Simulation summary

Ac2RuZn (P4/mmm) was studied in DFT (r2SCAN), where its magnetic moment equals 0.10 μB per atom.
La2MnNiO6 (P21/c) was studied in r2SCAN+U, where its holes' least distance to the next band, among the states near their edge equals 0.00 eV, its hole mass in the lightest direction equals 0.74 mₑ, its hole mass in the heaviest direction equals 2.92 mₑ, its holes' distance to the next band at their edge equals 0.01 eV, its distance from the electrons' edge to the other spin's equals 1.04 eV and its distance from the holes' edge to the other spin's equals 0.59 eV.
Within a fit to the RPA's screening (on r2SCAN's bands), 2H-I2Pb (P-3m1) is found to have an inverse range of the screening of 1.11 Å⁻¹.
Within r2SCAN+rVV10, As5Ga7I2Se2 (Imm2) is found to have a magnetic moment of 0.00 μB per atom.
La2Sb4Zn (P-4m2) was studied in DFT-PBE, where its spin polarisation of the current, negative for the minority spin equals 0.0 % and its difference between the highest and the lowest plasma frequency equals 3.24 eV.
Ca4Cl5Sb (C2/m) was studied in r2SCAN+rVV10, where its formation energy equals -2.36 eV per atom.
BiO3Rh (Pnma) was studied in DFT (r2SCAN), where its magnetic moment equals 0.00 μB per atom.
Within DFT (r2SCAN), O8Pt3Zn2 (C2/m) is found to have a density of 9.32 g/cm³, an energy above competing phases of 40 meV/atom and a cohesive energy of 4.20 eV/atom.